DFT results

[r²SCAN+rVV10] (101) surface of α-cristobalite SiO2 with 4.9 Q³ silanols per nm², reaction O-Ge(OEt)3* + NH3 → O-Ge(NH2)(OEt)2* + EtOH (co-reactant's ligand exchange; following O-H* + Ge(OEt)4 → O-Ge(OEt)3* + EtOH; the grafted Ge is bonded to one O of the surface), 1.63 nm² surface cell: Ge–N interatomic distance for the new bond in the product structure = 1.82 angstrom, H–O interatomic distance for the new bond in the product structure = 0.99 angstrom